Crystal & Space group & Functional & Mean distance from In to its 3 nearest neighbours [Å] \\
\hline
Ba$_4$In$_3$Ga$_3$Si$_2$ & Imm2 & r²SCAN & 2.656 \\